Task: estimate the harmonic transition-state theory on RPBE//rev-vdW-DF2 result for the reaction CH2CO* → CH2* + CO* on Ir(100).
Answer: 200 °C forward rate constant, log10(k/s⁻¹) 11.8, 300 °C forward rate constant, log10(k/s⁻¹) 12.3, 400 °C forward rate constant, log10(k/s⁻¹) 12.6, log10 of the site-normalized backward rate constant in s⁻¹ at unit coverages, 300 °C 1.5 and base-10 logarithm of the reactive sticking coefficient at 300 °C 0.0